With r²SCAN+rVV10, we obtain for the reaction C-H* + RuO4 → C-(RuO4·H)* at a full inhibitor layer of 1,3-dimethylimidazol-2-ylidene (bound by IMe + H* → C5H9N2*; 0.7 per nm²) on methyl-terminated amorphous SiO2 with residual OH (2.8 Si-CH3 and 1.4 OH per nm²), a model of SiOCH (1.45 nm² cell) (remark: an unconfirmed saddle; one patch of a glass that a learned potential made; the slab may have a lower form) a reacting H-O distance at the transition state of 1.15 Å, a reacting O-C distance at the transition state of 2.20 Å and a reacting C-H distance at the transition state of 1.44 Å.
With r²SCAN+rVV10, we obtain for the reaction [C4H8O3P]H* + RuO4 → [C4H8O3P]ORuO2(OH)* at a full inhibitor layer of butylphosphonic acid (bound by BuPO3H2 → PC4H10O3* + ½ H2; 5.7 per nm²) on clean (0001) facet of Ru (1.57 nm² cell) (remark: the reference layer relaxed to a lower form) a reacting H-O distance at the transition state of 1.06 Å, a reacting C-O distance at the transition state of 2.67 Å and a reacting C-H distance at the transition state of 1.58 Å.